DFT results

orthorhombic RhMg2Ba in #63 / r²SCAN / reflectivity (450 nm) 55 % / reflectivity (550 nm) 56 % / reflectivity (633 nm) 58 % / reflectivity (650 nm) 59 %